Calculated properties

Formula & Symmetry & Method & Interband ε2 (3 eV) & Interband ε2 (5 eV) \\
\hline
tetragonal IrRu3Y2Ge4 & P-4m2, No. 115 & r2SCAN & 10 & 8.5 \\